Calculations on CuSr₂IO₆ (I4/m) with DFT-r2SCAN yield a 400–700 nm absorption cross section per volume of a sphere in water in the small-particle limit of 18 μm²/μm³ and a 700–1350 nm absorption cross section per volume of a sphere in water in the small-particle limit of 8.3 μm²/μm³. With DFT-r2SCAN, we obtain for Sn₄Ni₄Y₃ (Immm) a 400–700 nm absorption cross section per volume of a sphere in water in the small-particle limit of 21 μm²/μm³ and a 700–1350 nm absorption cross section per volume of a sphere in water in the small-particle limit of 8.0 μm²/μm³.